Simulation summary

ScMgAu2Al2 [P-3m1] was studied in r2SCAN (remark: metallic, and in good metals electrons carry most of the heat), where its ratio of bulk modulus to shear modulus equals 2.05, its longitudinal sound velocity equals 4.45 km s⁻¹, its transverse acoustic velocity equals 2.42 km s⁻¹, its average elastic wave velocity vm equals 2.70 km s⁻¹, its characteristic Debye temperature Θ equals 308 K and its minimum phonon thermal conductivity equals 0.76 W/(m·K). Within r2SCAN, BiPtY₄ [P2₁/m] is found to have a ratio of bulk modulus to shear modulus of 2.24, a longitudinal sound velocity of 3.52 km s⁻¹, a transverse acoustic velocity of 1.86 km s⁻¹, an average elastic wave velocity vm of 2.08 km s⁻¹, a characteristic Debye temperature Θ of 203 K and a minimum phonon thermal conductivity of 0.43 W/(m·K). CaGa₂Pd₂ [P4/nmm] was studied in r2SCAN (remark: metallic, and in good metals electrons carry most of the heat), where its ratio of bulk modulus to shear modulus equals 4.72, its longitudinal sound velocity equals 4.16 km s⁻¹, its transverse acoustic velocity equals 1.69 km s⁻¹, its average elastic wave velocity vm equals 1.91 km s⁻¹, its characteristic Debye temperature Θ equals 215 K and its minimum phonon thermal conductivity equals 0.60 W/(m·K). Ba3DyRu2O9 [P63/mmc] was studied in r2SCAN, where its ratio of bulk modulus to shear modulus equals 2.35, its longitudinal sound velocity equals 5.45 km s⁻¹, its transverse acoustic velocity equals 2.84 km s⁻¹, its average elastic wave velocity vm equals 3.18 km s⁻¹, its characteristic Debye temperature Θ equals 387 K and its minimum phonon thermal conductivity equals 1.0 W/(m·K). Within r2SCAN, PSbSc₄Te₂ [P2/m] (remark: metallic, and in good metals electrons carry most of the heat) is found to have a ratio of bulk modulus to shear modulus of 1.58, a longitudinal sound velocity of 5.16 km s⁻¹, a transverse acoustic velocity of 3.02 km s⁻¹, an average elastic wave velocity vm of 3.35 km s⁻¹, a characteristic Debye temperature Θ of 347 K and a minimum phonon thermal conductivity of 0.75 W/(m·K). Within r²SCAN+rVV10, LiMnO4·3H2O [P63mc] is found to have a ratio of bulk modulus to shear modulus of 1.68, a longitudinal sound velocity of 4.74 km s⁻¹, a transverse acoustic velocity of 2.73 km s⁻¹, an average elastic wave velocity vm of 3.03 km s⁻¹, a characteristic Debye temperature Θ of 438 K and a minimum phonon thermal conductivity of 1.3 W/(m·K). Within r2SCAN, AlLaPt₄Sc₂ [R-3m] (remark: metallic, and in good metals electrons carry most of the heat) is found to have a ratio of bulk modulus to shear modulus of 3.24, a longitudinal sound velocity of 3.70 km s⁻¹, a transverse acoustic velocity of 1.73 km s⁻¹, an average elastic wave velocity vm of 1.95 km s⁻¹, a characteristic Debye temperature Θ of 216 K and a minimum phonon thermal conductivity of 0.55 W/(m·K). FePt3 [P63/mmc] was studied in r2SCAN (remark: metallic, and in good metals electrons carry most of the heat), where its ratio of bulk modulus to shear modulus equals 3.33, its longitudinal sound velocity equals 4.35 km s⁻¹, its transverse acoustic velocity equals 2.01 km s⁻¹, its average elastic wave velocity vm equals 2.27 km s⁻¹, its characteristic Debye temperature Θ equals 275 K and its minimum phonon thermal conductivity equals 0.77 W/(m·K). Within r2SCAN, AlCr₃Mn₂Se₈ [R-3m] is found to have a ratio of bulk modulus to shear modulus of 2.43, a longitudinal sound velocity of 4.77 km s⁻¹, a transverse acoustic velocity of 2.46 km s⁻¹, an average elastic wave velocity vm of 2.75 km s⁻¹, a characteristic Debye temperature Θ of 294 K and a minimum phonon thermal conductivity of 0.69 W/(m·K). Within r2SCAN, ordered Mg₀.₅Cd₀.₅S [P-4m2] is found to have a ratio of bulk modulus to shear modulus of 3.17, a longitudinal sound velocity of 4.95 km s⁻¹, a transverse acoustic velocity of 2.33 km s⁻¹, an average elastic wave velocity vm of 2.63 km s⁻¹, a characteristic Debye temperature Θ of 271 K and a minimum phonon thermal conductivity of 0.64 W/(m·K). N₃TiZr₂ [I4/mmm] was studied in r2SCAN (remark: metallic, and in good metals electrons carry most of the heat), where its ratio of bulk modulus to shear modulus equals 1.62, its longitudinal sound velocity equals 8.47 km s⁻¹, its transverse acoustic velocity equals 4.92 km s⁻¹, its average elastic wave velocity vm equals 5.46 km s⁻¹, its characteristic Debye temperature Θ equals 724 K and its minimum phonon thermal conductivity equals 2.0 W/(m·K). Within r2SCAN, Rh3ZnAl2 [P4/mmm] (remark: metallic, and in good metals electrons carry most of the heat) is found to have a ratio of bulk modulus to shear modulus of 1.87, a longitudinal sound velocity of 6.32 km s⁻¹, a transverse acoustic velocity of 3.53 km s⁻¹, an average elastic wave velocity vm of 3.93 km s⁻¹, a characteristic Debye temperature Θ of 495 K and a minimum phonon thermal conductivity of 1.3 W/(m·K).